{"compound": "WSi2", "space_group": "I4/mmm", "system": "C11b structure, in tension along [101], other stresses relaxed", "method": "r2SCAN", "remark": "past the first instability in r2SCAN", "length of the most stretched W–Si bond at 12.5% tensile strain [Å]": 2.939, "length of the most stretched W–Si bond at 15% tensile strain [Å]": 3.028, "length of the most stretched W–Si bond at 17.5% tensile strain [Å]": 3.118}